Simulation summary

formula, case, theory, remark, "nearest-neighbour H–In distance, charge state +2 [Å]", displacement of H from the lattice site in charge state +2 [Å], "nearest-neighbour H–In distance, charge state 0 [Å]", displacement of H from the lattice site in charge state 0 [Å]
indium antimonide-I, H substitutional on Sb, DFT-HSE06, this charge state isn't settled, 1.76, 0.92, 1.77, 1.07